| crystal | symmetry | system | theory | remark | result | expt. |
|---|---|---|---|---|---|---|
| MoS2 | - | two-dimensional structure, on the lattice of TaS2 | PBEsol | - | mean nearest-neighbour (NN) spacing 2.431 Å; thickness excluding van der Waals radii 2.977 Å; mean distance d_avg of the 6 nearest atoms from the Mo site 2.431 Å | - |
| Ga2AlP2As | Imm2 | - | GFN1-xTB (tight binding) | without LO-TO splitting | highest optical phonon frequency at Γ 393 cm⁻¹ | - |
| TaSe2 | - | two-dimensional structure | r²SCAN | - | WF 5.49 eV | - |
| NaLaScNbO6 | C2/m | +3% uniaxial strain along [100], other dimensions held | PBEsol | doubtful | direction-averaged hole mass mh (harmonic mean) 3.740 m0 | - |
| ScAlN2 | R-3m | +2% biaxial strain in the (0001) plane | LDA | - | calculated bandgap 0.35 eV | - |
| Ga4AlN5 | R-3m | - | SevenNet-l3i5 (machine-learned potential) | - | VRH shear modulus G 102.1 GPa; Young's modulus (Voigt–Reuss–Hill average) 265.3 GPa; C11 418.4 GPa; C12 143.1 GPa; C13 97.91 GPa; C33 465.7 GPa | - |
| CdMgSSe | P3m1 | at 4 GPa | HSE06@PBE | - | calculated lowest direct bandgap 2.429 eV | - |
| Cd2In2O5 | - | two-dimensional structure | HSE06@PBE | - | calculated bandgap 2.04 eV | - |
| CrAu4 | I4/m | on the lattice of TiAu4 | PBEsol | - | net magnetization 0.75 Bohr magnetons per atom | - |
| Ni4AuCuSn2 | R-3m | - | PBE | - | atomic volume 14.2 A^3/atom | - |
| ScGaO3 | C2/m | +2.4% biaxial strain in the (010) plane, other dimensions held | PBE | - | half-trace of the in-plane stress tensor (compression negative) 7.229 GPa | - |
| TaMoSe4 | - | two-dimensional structure, +2% uniaxial strain in its plane, at right angles to a shortest lattice vector | r²SCAN | - | in-plane transverse strain -0.478 % | - |
| WTiO4 | Cmmm | -1% biaxial strain in the (100) plane | PBE | - | atomic volume 10.9 A^3/atom | - |
| Mg2Zn2Si4P3N5 | P1 | +1% uniaxial strain along [100] | PBE | - | unit-cell parameter a 5.413 Å; length of lattice vector b 5.983 Å; c-axis lattice parameter 6.881 Å; density ρ 3.389 g cm⁻³; mean nearest-neighbour (NN) spacing 1.948 Å; shortest bond length from P to its first coordination sphere 2.221 Å | - |
| rocksalt ZrN | - | +1.5% biaxial strain in the (001) plane | PBE | without LO-TO splitting | highest optical phonon frequency at Γ 489 cm⁻¹ | - |
| Rb2V2CrO7 | P-42_1m | - | PBE+U | - | formation energy from the elements -2.36 eV/atom | - |
| Cd7HgTe8 | Cm | - | PBEsol | - | direction-averaged hole mass mh (harmonic mean) 0.127 m0 | - |
| β-GaN | - | -1.5% uniaxial strain along [111] | LDA | - | energy difference ΔE with respect to the unstrained lattice 2.938 meV atom⁻¹; stress along the uniaxial loading direction (positive for tension) -5.660 GPa | - |
| HfSnS2Se2 | P2/m | +3% biaxial strain in the (100) plane | PET-OMat-S+D3(BJ) (machine-learned potential) | without LO-TO splitting | highest optical phonon frequency at Γ 284 cm⁻¹ | - |
| Ta2NbWC4 | R3m | - | PET-MAD-S 1.6 (machine-learned potential) | without LO-TO splitting | highest optical phonon frequency at Γ 642 cm⁻¹ | - |
| WMoO6 | - | sheet, -1% uniaxial strain in its plane, at right angles to a shortest lattice vector | PBEsol | doubtful | ionization potential (IP) 8.50 eV | - |
| Zn2SnSiO6 | R3 | - | PBE | - | bulk elastic modulus 123 GPa | - |
| GaAl3Sb4 | R3m | +1.5% biaxial strain in the (0001) plane | PBE | - | atomic volume 30.9 A^3/atom | - |
| Sr2HfNbO6 | P4/mmm | - | SevenNet-l3i5 (machine-learned potential) | - | VRH shear modulus G 72.81 GPa; Young's modulus (Voigt–Reuss–Hill average) 190.5 GPa; C11 329.3 GPa; C12 88.99 GPa; C13 87.72 GPa; C33 302.0 GPa | - |
| MgTe | P6_422 | - | PBE | without LO-TO splitting | highest optical phonon frequency at Γ 286 cm⁻¹ | - |
| HfTe2 | P-3m1 | -1.2% uniaxial strain along [0001] | PBE+D3(BJ) | - | density of states N(E) averaged over approximately EF ± 0.2 eV 0.294 states/eV per atom; average Fermi velocity 5.100 10⁵ m/s; energy difference ΔE with respect to the unstrained lattice 0.747 meV atom⁻¹; stress along the uniaxial loading direction (positive for tension) -0.694 GPa | - |
| rock-salt PbSe | Fm-3m | - | PET-MAD-S 1.6 (machine-learned potential) | without LO-TO splitting | highest optical phonon frequency at Γ 47 cm⁻¹ | zone-centre TO phonon 5.4 meV (far-infrared reflection) |
| Co3NiSiGe | P3m1 | - | PBE | - | density of states N(E) averaged over approximately EF ± 0.2 eV 0.805 states/eV per atom; spin polarization near the Fermi level -8.49 %; largest atomic spin magnetic moment 0.370 Bohr magnetons | - |
| TaOs2Al | Fm-3m | - | LDA | without LO-TO splitting | highest optical phonon frequency at Γ 308 cm⁻¹ | - |
| Pb3S2Se | Immm | +1.5% uniaxial strain along [100], other dimensions held | PET-MAD-S 1.6 (machine-learned potential) | - | softest optical mode frequency at q = 0 (negative if unstable) -26.68 cm⁻¹ | - |
| EuGe2 | P6/mmm | +3% biaxial strain in the (0001) plane | r²SCAN | doubtful | density of states N(E) averaged over approximately EF ± 0.2 eV 0.730 states/eV per atom; spin polarization near the Fermi level 51.68 % | - |
| In3GaTe2Se2 | F222 | +0.75% biaxial strain in the (010) plane | MACE-MPA-0 (machine-learned potential) | - | atomic volume 30.8 A^3/atom | - |